Calculations on BiLi₄Cs₂Sb in Pmm2 with r2SCAN+rVV10 yield a DOS effective mass md* of the conduction band of 0.24 m_0, a NC (300 K) of 2.9e+18 per cm³, an energy distance from the lowest conduction band to the next of 0.51 eV, a hole effective mass of 0.43 m_0, an effective hole mass for density of states calculations of 1.1 m_0 and an effective density of states at the valence band edge at 300 K of 2.8e+19 per cm³. With r²SCAN, we obtain for Ag₂Mg₁₀Y in Fmmm a worst-axis ρ0λ of 15.7 ×10⁻¹⁶ Ω m².